Simulation summary

| Formula | Space group | Functional | Calculated band gap E_g [eV] |
|---|---|---|---|
| orthorhombic CaAl2Se4 | Cccm | DD-RSH-CAM with spin-orbit coupling | 4.42 |